Bi2Sb4O8S [P-1, no. 2] by DFT (PBEsol) (remark: doubtful: the cell and its end members may not have kept one structure) => energy of mixing from Bi6O8S and Sb6O8S in the R-3 structure -1.929 meV/atom